Calculated properties

Q: What does TASK give for O vacancy with added H near the amorphous SiO2/amorphous InGaZnO4 interface (3.3 Å into the amorphous InGaZnO4 from interface 1) (remark: one site in one model; shallow levels aren't counted; the passivant doesn't stay bonded at the defect; includes a wider rearrangement of the stack; its depth differs with its charge)?
A: The preferred charge state for a Fermi level at the valence band top of amorphous InGaZnO4 is 3 e and the thermodynamically stable charge state for EF at the a-InGaZnO4 CBM is 1 e.